First-principles data

gaseous NHtBu, name: tert-butylaminyl radical
functional: ωB97M-V//ωB97X-D3(BJ)
remark: spin-contaminated
contribution of nitrogen 2p atomic orbitals to the molecular orbital that loses an electron on vertical ionization: 78 %
contribution of carbon 2p atomic orbitals to the molecular orbital that loses an electron on vertical ionization: 16 %
RMS radius of the orbital vacated by vertical ionization: 1.4 Å

gaseous TiCl3(NHtBu), name: (tert-butylamido)trichlorotitanium
functional: ωB97M-V//ωB97X-D3(BJ)
contribution of nitrogen 2p atomic orbitals to the molecular orbital that loses an electron on vertical ionization: 59 %
contribution of chlorine 3p atomic orbitals to the molecular orbital that loses an electron on vertical ionization: 14 %
contribution of carbon 2p atomic orbitals to the molecular orbital that loses an electron on vertical ionization: 12 %
contribution of titanium 3d atomic orbitals to the molecular orbital that loses an electron on vertical ionization: 11 %
RMS radius of the orbital vacated by vertical ionization: 1.8 Å

gaseous Si(NMe2)3(OiPr), name: tris(dimethylamino)(isopropoxy)silane
functional: ωB97M-V//ωB97X-D3(BJ)
contribution of nitrogen 2p atomic orbitals to the molecular orbital that loses an electron on vertical ionization: 74 %
contribution of hydrogen 1s atomic orbitals to the molecular orbital that loses an electron on vertical ionization: 17 %
RMS radius of the orbital vacated by vertical ionization: 2.2 Å

gaseous InMe2(NMe2), name: (dimethylamido)dimethylindium
functional: ωB97M-V//ωB97X-D3(BJ)
contribution of nitrogen 2p atomic orbitals to the molecular orbital that loses an electron on vertical ionization: 72 %
contribution of hydrogen 1s atomic orbitals to the molecular orbital that loses an electron on vertical ionization: 18 %
contribution of indium 5p atomic orbitals to the molecular orbital that loses an electron on vertical ionization: 5 %
RMS radius of the orbital vacated by vertical ionization: 1.5 Å

gaseous SnCl3(NEtMe), name: trichloro(ethylmethylamido)tin
functional: ωB97M-V//ωB97X-D3(BJ)
contribution of nitrogen 2p atomic orbitals to the molecular orbital that loses an electron on vertical ionization: 69 %
contribution of hydrogen 1s atomic orbitals to the molecular orbital that loses an electron on vertical ionization: 17 %
contribution of chlorine 3p atomic orbitals to the molecular orbital that loses an electron on vertical ionization: 4 %
RMS radius of the orbital vacated by vertical ionization: 1.6 Å

gaseous SnF(NH2)2, name: diamidofluorotin
functional: ωB97M-V//ωB97X-D3(BJ)
contribution of nitrogen 2p atomic orbitals to the molecular orbital that loses an electron on vertical ionization: 39 %
contribution of tin 5s atomic orbitals to the molecular orbital that loses an electron on vertical ionization: 27 %
contribution of tin 5p atomic orbitals to the molecular orbital that loses an electron on vertical ionization: 24 %
contribution of fluorine 2p atomic orbitals to the molecular orbital that loses an electron on vertical ionization: 5 %
residual weight of the vertically ionized orbital after projecting out the occupied free-atom shells: 4 %
RMS radius of the orbital vacated by vertical ionization: 1.9 Å

gaseous TaCl4(NC4H8), name: tetrachloro(pyrrolidino)tantalum
functional: ωB97M-V//ωB97X-D3(BJ)
contribution of nitrogen 2p atomic orbitals to the molecular orbital that loses an electron on vertical ionization: 55 %
contribution of chlorine 3p atomic orbitals to the molecular orbital that loses an electron on vertical ionization: 16 %
contribution of hydrogen 1s atomic orbitals to the molecular orbital that loses an electron on vertical ionization: 14 %
contribution of tantalum 5d atomic orbitals to the molecular orbital that loses an electron on vertical ionization: 9 %
contribution of carbon 2p atomic orbitals to the molecular orbital that loses an electron on vertical ionization: 6 %
RMS radius of the orbital vacated by vertical ionization: 1.9 Å

gaseous InCl(NH2)2, name: diamidochloroindium
functional: ωB97M-V//ωB97X-D3(BJ)
contribution of nitrogen 2p atomic orbitals to the molecular orbital that loses an electron on vertical ionization: 96 %
RMS radius of the orbital vacated by vertical ionization: 2.1 Å

gaseous ZnH(NMe2), name: (dimethylamido)hydridozinc
functional: ωB97M-V//ωB97X-D3(BJ)
contribution of nitrogen 2p atomic orbitals to the molecular orbital that loses an electron on vertical ionization: 76 %
contribution of hydrogen 1s atomic orbitals to the molecular orbital that loses an electron on vertical ionization: 18 %
RMS radius of the orbital vacated by vertical ionization: 1.5 Å

gaseous NC4H8, name: the neutral radical of the pyrrolidino ligand
functional: ωB97M-V//ωB97X-D3(BJ)
contribution of nitrogen 2p atomic orbitals to the molecular orbital that loses an electron on vertical ionization: 72 %
contribution of hydrogen 1s atomic orbitals to the molecular orbital that loses an electron on vertical ionization: 20 %
contribution of carbon 2p atomic orbitals to the molecular orbital that loses an electron on vertical ionization: 7 %
RMS radius of the orbital vacated by vertical ionization: 1.4 Å

gaseous AlCl(NMe2)2, name: chlorobis(dimethylamido)aluminium
functional: ωB97M-V//ωB97X-D3(BJ)
contribution of nitrogen 2p atomic orbitals to the molecular orbital that loses an electron on vertical ionization: 76 %
contribution of hydrogen 1s atomic orbitals to the molecular orbital that loses an electron on vertical ionization: 18 %
RMS radius of the orbital vacated by vertical ionization: 2.3 Å

gaseous SnMe3(NHMe), name: trimethyl(methylamido)tin
functional: ωB97M-V//ωB97X-D3(BJ)
contribution of nitrogen 2p atomic orbitals to the molecular orbital that loses an electron on vertical ionization: 75 %
contribution of carbon 2p atomic orbitals to the molecular orbital that loses an electron on vertical ionization: 10 %
contribution of hydrogen 1s atomic orbitals to the molecular orbital that loses an electron on vertical ionization: 10 %
RMS radius of the orbital vacated by vertical ionization: 1.6 Å